Relaxed structures from a DFT study of the etch step (*N)2(*NH)Si(OH) + HF(g) + H2O(g) → (*N)2(*NH)SiF + H2O(g) + H2O(g) (HF replacing OH, with H2O as the proton's relay) on β-Si3N4(0001) with 6.0 NH2 and 6.0 NH per nm²

They can include metastable forms, forms that only their symmetry keeps from distorting, and reference structures, such as a clean host or a free molecule. Many lattices were held, and may come from another functional. Learned potentials proposed many of the starting structures, and made any amorphous part.

A slab (1 F, 47 H, 68 N, 2 O and 45 Si atoms), relaxed in r2SCAN+rVV10 with the first 60 atoms held:
163
Lattice="13.1581 0 0 -6.5791 11.3953 0 0 0 25" pbc="T T F"
H 10.907 0.976 6
H 6.859 1.361 6
H 1.971 1.461 6
H 4.328 4.775 6
H 0.28 5.159 6
H 8.55 5.26 6
H -2.251 8.573 6
H 6.859 8.958 6
H 1.971 9.058 6
H 4.546 1.866 6.36
H -0.657 2.727 6.36
H 9.269 3.005 6.359
H -2.033 5.664 6.36
H 5.922 6.525 6.36
H 2.689 6.803 6.359
H 4.546 9.463 6.36
H -0.657 10.323 6.36
H -3.89 10.602 6.359
N 8.772 0 7.197
Si 10.487 0.212 7.197
Si 7.731 1.379 7.197
Si 1.52 2.207 7.197
N -0.203 2.392 7.197
N 4.609 2.426 7.197
N 8.752 2.779 7.197
N 2.193 3.798 7.197
Si 3.908 4.011 7.197
Si 1.152 5.177 7.197
Si 8.099 6.006 7.197
N -1.97 6.225 7.197
N 6.376 6.191 7.197
N 2.173 6.577 7.197
N -4.386 7.597 7.197
Si -2.672 7.809 7.197
Si 7.731 8.975 7.197
Si 1.52 9.804 7.197
N -0.203 9.989 7.197
N 4.609 10.023 7.197
N -4.406 10.375 7.197
N 4.386 0 8.649
N 10.985 1.02 8.649
N 1.97 1.372 8.649
N 6.783 1.406 8.649
Si 5.059 1.591 8.649
Si -1.152 2.42 8.649
Si 9.251 3.586 8.649
N -2.193 3.799 8.649
N 4.406 4.818 8.649
N 0.203 5.205 8.649
N 8.549 5.171 8.649
Si -1.52 5.389 8.649
Si 5.427 6.218 8.649
Si 2.672 7.384 8.649
N 4.386 7.597 8.649
N -2.173 8.617 8.649
N 1.97 8.969 8.649
N 6.782 9.003 8.649
Si 5.059 9.188 8.649
Si -1.152 10.017 8.649
Si -3.908 11.183 8.649
N 8.775 -0.001 10.131
Si 10.494 0.202 10.103
Si 7.74 1.39 10.102
Si 1.504 2.21 10.095
N -0.22 2.389 10.094
N 4.62 2.414 10.097
N 8.762 2.791 10.094
N 2.193 3.798 10.124
Si 3.914 4 10.107
Si 1.159 5.187 10.101
Si 8.086 6.005 10.102
N -1.96 6.212 10.095
N 6.36 6.194 10.1
N 2.179 6.59 10.092
N -4.387 7.599 10.127
Si -2.663 7.796 10.102
Si 7.74 8.985 10.091
Si 1.508 9.804 10.102
N -0.217 9.987 10.094
N 4.616 10.009 10.095
N -4.395 10.386 10.096
N 1.95 1.373 11.541
N 8.549 5.182 11.547
Si -3.898 11.209 11.544
N 4.394 0.001 11.645
N 11.001 0.992 11.561
N 6.8 1.412 11.555
Si 5.083 1.591 11.558
Si -1.159 2.406 11.561
Si 9.249 3.604 11.555
N -2.189 3.794 11.647
N 4.404 4.799 11.564
N 0.217 5.213 11.553
Si -1.501 5.382 11.557
Si 5.416 6.199 11.567
Si 2.661 7.394 11.556
N 4.383 7.592 11.647
N -2.17 8.601 11.556
N 1.955 8.973 11.555
N 6.791 9.033 11.554
Si 5.061 9.177 11.551
Si -1.158 10.002 11.556
N -0.152 2.413 12.941
N 4.57 2.455 12.94
N 8.751 2.724 12.93
N -1.998 6.25 12.942
N 6.437 6.207 12.928
N 2.166 6.522 12.937
N -0.163 10.003 12.944
Si 10.475 0.227 13.025
Si 7.727 1.362 13.021
Si 1.543 2.215 13.004
Si 3.902 4.026 13.041
Si 1.142 5.154 13.02
Si 8.126 5.993 13.025
Si -2.663 7.815 13.025
Si 7.776 8.952 12.956
Si 1.53 9.8 13.02
N 4.559 10.029 12.957
N -4.375 10.339 12.962
N -4.379 7.597 13.145
N 2.194 3.792 13.167
N 2.194 11.388 13.177
H 9.486 2.718 13.637
H -0.483 3.105 13.617
H -2.425 5.621 13.627
H 2.927 6.468 13.617
H 4.033 9.402 13.578
H -3.554 10.167 13.559
H -0.507 10.673 13.633
H 4.23 1.828 13.665
H 6.027 6.551 13.797
H 1.958 0.395 14.106
H 5.965 9.738 14.207
O 2.033 1.35 14.311
N 10.926 1.117 14.428
N 6.732 1.29 14.43
N 0.148 5.063 14.424
N 8.73 5.199 14.42
N -2.305 8.727 14.44
N 2.118 8.972 14.414
N 6.772 9.136 14.446
N 4.278 4.908 14.46
H 11.899 1.358 14.558
H 6.11 2.069 14.602
H 8.378 4.275 14.621
H -0.517 5.8 14.607
H 1.826 8.016 14.559
H -1.341 8.93 14.662
H 5.19 5.209 14.773
H 6.417 8.181 14.943
H 8.731 5.788 15.25
H 7.342 9.591 15.159
H 10.49 0.822 15.291
H 7.227 1.032 15.274
H 3.677 4.721 15.25
H 0.614 4.751 15.266
H -2.837 8.424 15.253
H 2.101 9.503 15.275
F 6.174 7.049 15.605
H 7.608 7.296 16.262
O 8.54 7.554 16.506
H 8.58 7.473 17.463

A slab (1 F, 47 H, 68 N, 2 O and 45 Si atoms), relaxed in r2SCAN+rVV10 with the first 60 atoms held:
163
Lattice="13.1581 0 0 -6.5791 11.3953 0 0 0 25" pbc="T T F"
H 10.907 0.976 6
H 6.859 1.361 6
H 1.971 1.461 6
H 4.328 4.775 6
H 0.28 5.159 6
H 8.55 5.26 6
H -2.251 8.573 6
H 6.859 8.958 6
H 1.971 9.058 6
H 4.546 1.866 6.36
H -0.657 2.727 6.36
H 9.269 3.005 6.359
H -2.033 5.664 6.36
H 5.922 6.525 6.36
H 2.689 6.803 6.359
H 4.546 9.463 6.36
H -0.657 10.323 6.36
H -3.89 10.602 6.359
N 8.772 0 7.197
Si 10.487 0.212 7.197
Si 7.731 1.379 7.197
Si 1.52 2.207 7.197
N -0.203 2.392 7.197
N 4.609 2.426 7.197
N 8.752 2.779 7.197
N 2.193 3.798 7.197
Si 3.908 4.011 7.197
Si 1.152 5.177 7.197
Si 8.099 6.006 7.197
N -1.97 6.225 7.197
N 6.376 6.191 7.197
N 2.173 6.577 7.197
N -4.386 7.597 7.197
Si -2.672 7.809 7.197
Si 7.731 8.975 7.197
Si 1.52 9.804 7.197
N -0.203 9.989 7.197
N 4.609 10.023 7.197
N -4.406 10.375 7.197
N 4.386 0 8.649
N 10.985 1.02 8.649
N 1.97 1.372 8.649
N 6.783 1.406 8.649
Si 5.059 1.591 8.649
Si -1.152 2.42 8.649
Si 9.251 3.586 8.649
N -2.193 3.799 8.649
N 4.406 4.818 8.649
N 0.203 5.205 8.649
N 8.549 5.171 8.649
Si -1.52 5.389 8.649
Si 5.427 6.218 8.649
Si 2.672 7.384 8.649
N 4.386 7.597 8.649
N -2.173 8.617 8.649
N 1.97 8.969 8.649
N 6.782 9.003 8.649
Si 5.059 9.188 8.649
Si -1.152 10.017 8.649
Si -3.908 11.183 8.649
N 8.775 0 10.126
Si 10.493 0.202 10.103
Si 7.741 1.389 10.102
Si 1.504 2.211 10.094
N -0.22 2.39 10.094
N 4.622 2.414 10.096
N 8.76 2.794 10.096
N 2.194 3.798 10.124
Si 3.915 3.999 10.108
Si 1.16 5.188 10.101
Si 8.084 6.002 10.105
N -1.963 6.21 10.096
N 6.359 6.194 10.101
N 2.178 6.591 10.092
N 8.771 7.597 10.135
Si -2.663 7.795 10.101
Si 7.741 8.986 10.091
Si 1.509 9.803 10.105
N -0.216 9.986 10.09
N 4.62 10.01 10.095
N -4.393 10.383 10.094
N 1.948 1.37 11.538
Si 5.062 9.175 11.549
Si -3.89 11.213 11.536
N 4.399 0.003 11.635
N 11.003 0.988 11.562
N 6.806 1.416 11.557
Si 5.09 1.592 11.558
Si -1.16 2.402 11.56
Si 9.246 3.601 11.561
N 10.966 3.791 11.646
N 4.408 4.796 11.566
N 0.215 5.211 11.551
N 8.538 5.181 11.562
Si -1.502 5.376 11.555
Si 5.409 6.202 11.564
Si 2.654 7.4 11.557
N 4.378 7.594 11.64
N -2.17 8.6 11.556
N 1.949 8.975 11.559
N 6.796 9.036 11.557
Si -1.154 10.004 11.55
N -0.153 2.413 12.94
N 4.572 2.452 12.937
N 8.759 2.719 12.94
N -2.013 6.24 12.938
N 6.423 6.242 12.931
N 2.169 6.51 12.929
N -0.162 10.011 12.931
Si 10.478 0.222 13.028
Si 7.733 1.352 13.025
Si 1.54 2.21 13.004
Si 3.899 4.02 13.041
Si 1.143 5.148 13.016
Si 8.107 6.004 13.029
Si -2.659 7.811 13.02
Si 7.783 8.966 12.958
Si 1.529 9.796 13.045
N 4.564 10.024 12.957
N -4.353 10.34 12.954
N 2.191 3.784 13.164
N -4.378 7.603 13.183
N 2.201 11.382 13.169
H -3.529 10.174 13.546
H 9.508 2.68 13.633
H -0.485 3.101 13.619
H -2.417 5.613 13.635
H 2.926 6.463 13.614
H 4.077 9.386 13.59
H -0.506 10.672 13.628
H 4.255 1.827 13.673
H 5.988 6.62 13.776
H 1.962 0.387 14.093
H 5.996 9.809 14.203
O 2.027 1.341 14.309
N 10.934 1.104 14.435
N 6.737 1.278 14.431
N 0.147 5.063 14.42
N 8.659 5.189 14.442
N -2.238 8.727 14.422
N 6.791 9.189 14.443
H 11.912 1.341 14.532
H 8.355 4.228 14.542
N 4.267 4.887 14.465
N 1.973 8.977 14.466
H 6.137 2.064 14.638
H -0.494 5.82 14.608
H 1.81 7.986 14.55
H -1.258 8.936 14.566
H 5.152 5.266 14.762
H 6.336 8.264 14.927
H 2.604 9.328 15.178
H 7.347 9.651 15.16
H 10.579 0.695 15.292
H 7.211 0.947 15.261
H 3.657 4.725 15.252
H 0.616 4.75 15.261
H 8.465 5.707 15.292
H -2.668 8.394 15.276
F 5.725 7.252 15.501
H 4.748 8.423 16.125
O 4.296 9.274 16.359
H 4.187 9.243 17.313
